Calculated properties

1. diamond (C), substitutional sulfur impurity complexed with a substitutional boron impurity (S(C)–B(C)), most favourable atomic arrangement for each defect charge: DFT-HSE06 transition level above the valence band top at a hydrostatic volume change of -1.5% (+1/0) 3.834 eV, transition level above the valence band top at a hydrostatic volume change of +1.5% (+1/0) 3.778 eV, transition level above the valence band top at -2% biaxial strain in the (001) plane in the most favourable orientation (+1/0) 3.583 eV, transition level above the valence band top at +2% biaxial strain in the (001) plane in the most favourable orientation (+1/0) 3.200 eV, transition level above the valence band top at -1% strain under uniaxial stress along [110] in the most favourable orientation (+1/0) 3.732 eV, transition level above the valence band top at +1% strain under uniaxial stress along [110] in the most favourable orientation (+1/0) 3.553 eV